At the ωB97M-V//ωB97X-D3(BJ) level, the gas-phase dissociation Co(CO)(NO)(OH2)⁻ (in loosely held pieces) → Co(CO)(OH2) + NO⁻ (remark: not checked against measurements; spin-contaminated) shows a ΔE_diss(0 K) of 2.58 eV.
At the ωB97M-V//ωB97X-D3(BJ) level, removal of one neutral NH₂ fragment from the free SiCl₂(NH₂)₂⁻ ion to leave SiCl₂(NH₂)⁻ (remark: not checked against measurements; the ion is at best metastable) shows a ΔE_diss(0 K) of 2.26 eV.
According to ωB97M-V//ωB97X-D3(BJ), the gas-phase dissociation AlMe2(iBu)⁻ → AlMe2 + iBu⁻ (remark: not checked against measurements; the ion is at best metastable) has a ΔE_diss(0 K) of 3.26 eV.
At the ωB97M-V//ωB97X-D3(BJ) level, the gas-phase dissociation RhCp(NH3)⁺ → Rh(NH3)⁺ + Cp (remark: not checked against measurements) shows a ΔE_diss(0 K) of 3.55 eV.
At the ωB97M-V//ωB97X-D3(BJ) level, the gas-phase dissociation Cu(OiPr)⁻ → Cu⁻ + OiPr (remark: not checked against measurements) shows a ΔE_diss(0 K) of 2.54 eV.
According to ωB97M-V//ωB97X-D3(BJ), the gas-phase dissociation TaO(NH2)⁻ → TaO⁻ + NH2 (remark: not checked against measurements) has a ΔE_diss(0 K) of 4.25 eV.
According to ωB97M-V//ωB97X-D3(BJ), the gas-phase dissociation BF2(OH)⁺ → BF(OH) + F⁺ (remark: not checked against measurements) has a ΔE_diss(0 K) of 11.85 eV.
According to ωB97M-V//ωB97X-D3(BJ), H⁺ elimination from GeH(OH)₃⁺ in vacuum to yield Ge(OH)₃ (remark: not checked against measurements) has a ΔE_diss(0 K) of 6.23 eV.
At the ωB97M-V//ωB97X-D3(BJ) level, GeFBr₂⁻(g) → GeBr₂(g) + F⁻(g) (remark: not checked against measurements) shows a ΔE_diss(0 K) of 3.76 eV.
According to ωB97M-V//ωB97X-D3(BJ), the gas-phase dissociation Si(OH)(OMe)2⁻ → Si(OMe)2 + OH⁻ (remark: not checked against measurements) has a ΔE_diss(0 K) of 3.02 eV.
According to ωB97M-V//ωB97X-D3(BJ), the gas-phase reaction Al(SiH₃)Cl₂⁻ → AlCl₂ + SiH₃⁻ (remark: not checked against measurements) has a ΔE_diss(0 K) of 2.74 eV.
At the ωB97M-V//ωB97X-D3(BJ) level, MoH₂Cl⁺(g) dissociating from its rearranged geometry to MoH₂(g) and Cl⁺(g) (remark: not checked against measurements) shows a ΔE_diss(0 K) of 8.93 eV.